DFT results

With MGGAC, we obtain for monoclinic AlGa2PAs2 [C2/m, #12] a density of states N(E) averaged over approximately EF ± 0.4 eV of 0.406 states/eV per atom. With LDA, we obtain for a neutral Ag-site vacancy in tetragonal Mg2AgGeTe4 [I-42m, #121] (32-site supercell) a density of states N(E) averaged over approximately EF ± 0.4 eV of 0.269 states/eV per atom. With r²SCAN+D3(BJ)-ATM, we obtain for Ga substituting for Si in SrAgSi [P63/mmc] (1 in 8) a density of states N(E) averaged over approximately EF ± 0.4 eV of 0.677 states/eV per atom. Calculations on Fe substituting for Al (site 1 of 7) in Co3Ni4Al7 [P4mm] (7.14% Fe) with v2-sregTM (remark: doubtful: the cells may be in different spin or electronic states, so their differences needn't come from the stated change) yield a density of states N(E) averaged over approximately EF ± 0.4 eV of 0.500 states/eV per atom and a total magnetization of the cell of 6.318 Bohr magnetons.